| formula | system | method | remark | result |
|---|---|---|---|---|
| interstitial H atom beneath the Rh(111) surface | least tightly bound of 6 adsorbed H per cell (10.6 per nm²), incorporated at its most favorable site up to 2.15 Å into the slab, with the others kept on the surface | rev-vdW-DF2 | - | largest H-induced displacement of a host atom (all H atoms in the cell combined) 0.10 Å; total host strain energy E$_{strain}$ from all H atoms in the cell 0.20 eV |
| adsorbed C atom on the Ir(111) surface | most favorable site, 1.7 C atoms nm⁻² | rev-vdW-DF2 | - | maximum host-atom displacement 0.12 Å; E$_{strain}$(host) 0.28 eV |
| subsurface F interstitial in Al$_3$Sc(111) (Al/Sc termination) | least tightly bound of 9 adsorbed F per cell (10.3 per nm²), incorporated at its most favorable site up to 2.15 Å into the slab, with the others kept on the surface | rev-vdW-DF2 | - | largest F-induced displacement of a host atom (all F atoms in the cell combined) 0.48 Å; total host strain energy E$_{strain}$ from all F atoms in the cell 1.84 eV |
| interstitial O atom beneath the Cu(111) surface | least tightly bound of 3 adsorbed O per cell (5.9 per nm²), incorporated at its most favorable site up to 2.15 Å into the slab, with the others kept on the surface | rev-vdW-DF2 | a host atom moved far off its site | largest O-induced displacement of a host atom (all O atoms in the cell combined) 1.31 Å; total host strain energy E$_{strain}$ from all O atoms in the cell 1.55 eV |